Calculations on Ge substituting for As at an undissociated screw dislocation in gallium monoarsenide (space group F-43m) (Burgers vector 1/2⟨110⟩, line along ⟨110⟩, core structure: glide set, reconstructed with a double period, one defect per 16.0 Å of line) with HSE06 on r²SCAN geometries (remark: the same calculation in r2SCAN missed its lab check in Si) yield a binding energy to the dislocation (positive = attractive) at a Fermi level 0.17 eV above the VBM of 1.12 eV and a binding energy to the dislocation (positive = attractive) at a Fermi level 1.16 eV above the VBM of 0.55 eV.
With HSE06 on r²SCAN geometries, we obtain for Nb substituting for Si at the C core of the Lomer edge dislocation in carborundum (space group F-43m) (Burgers vector 1/2⟨110⟩, line along ⟨110⟩, glide plane (001), core structure: 5/7 ring, one defect per 12.3 Å of line) (remark: the same calculation in r2SCAN missed its lab check in Si; the crystal between the cell's cores is strongly sheared) an Eb to the dislocation (q = +1, Eb > 0 attractive) of 1.33 eV.
With dielectric-dependent r²SCAN hybrid on r²SCAN geometries, we obtain for substitutional Si on the P site at the P core of the undissociated 60° dislocation in indium monophosphide (space group F-43m) (Burgers vector 1/2⟨110⟩, line along ⟨110⟩, glide plane (111), core structure: glide set, with a 5/7 ring and a single period, one defect per 16.7 Å of line) (remark: the same calculation in r2SCAN missed its lab check in Si; includes the potential of a charged line, which depends on the cell) an Eb to the dislocation, attraction positive, EF − E_VBM = 63% of Eg, q = +1 at the core and -1 in the bulk of 1.20 eV.
With HSE06 on r²SCAN geometries, we obtain for Cd on Si's site at the perfect screw dislocation in Si (space group Fd-3m) (Burgers vector 1/2⟨110⟩, line along ⟨110⟩, core structure: glide set, reconstructed with a double period, one defect per 15.4 Å of line) (remark: the same calculation in r2SCAN missed its lab check) a binding energy to the dislocation (positive = attractive) at a Fermi level 0.22 eV above the VBM of 1.43 eV and a binding energy to the dislocation (positive = attractive) at a Fermi level 0.95 eV above the VBM of 0.99 eV.
Calculations on S on Ta's site at the 1/2⟨111⟩ edge dislocation in Ta (space group Im-3m) (Burgers vector 1/2⟨111⟩, line along ⟨112⟩, glide plane (110), one defect per 8.0 Å of line) with PBEsol (remark: the same calculation in r2SCAN missed its lab check) yield a defect–dislocation binding energy, positive for attraction of 1.62 eV.
With r²SCAN, we obtain for Ga-site Cu at an a-type TED in gallium mononitride (space group P6_3mc) (Burgers vector 1/3⟨11-20⟩, line along [0001], glide plane (1-100), core structure: 5/7 ring, one defect per 10.4 Å of line) (remark: this method missed its lab check in Si) a binding energy to the dislocation (positive = attractive) at a Fermi level 1.14 eV above the VBM of 2.59 eV and a binding energy to the dislocation (positive = attractive) at a Fermi level 1.99 eV above the VBM of 1.72 eV.